Computed values

formula  space group  functional  rigidity modulus [GPa]  elastic modulus [GPa]  lab value
AgBi₁₁Ta₄O₂₈  P1  r2SCAN  52  132  -
Au₆In₅GeSe₁₂  P1  r2SCAN  7  19  -
La₂Pt₆Si  R3̄m  LDA  61  165  -
Ti3Ge  I4/mmm  r2SCAN  67  170  -
LiAgZn₂Si₂O₆(OH)₂  P1  r2SCAN+D4  25  69  -
Ag₂HgGeS₄  Pc  r2SCAN  15  41  -
AlZr2SiTe2  P-4m2  r2SCAN  31  73  -
KPaHf2N4  R3m  r2SCAN  82  207  -
Ta₄₉Si₁₅  P1  r2SCAN  88  232  -
LiTl3Ag2Mg2Hg2S10  C222  r2SCAN  15  42  -
Na₃MoO₅  P4₂/ncm  r2SCAN+U  14  38  -
alpha-Ti₂Be₁₇  -  r2SCAN  157  337  -
WTe₂  R3m  r2SCAN+rVV10  29  69  WTe2 (Pmn21): Young's modulus = 149.1 GPa (monolayer)
InV₅O₈  C2/m  r2SCAN  26  65  -
Ti₄V₂Ga₂Ge₄C₃  C2/c  r2SCAN  98  240  -
Fe₇CrMo₁₂O₄₈  P1  r2SCAN+U  28  57  -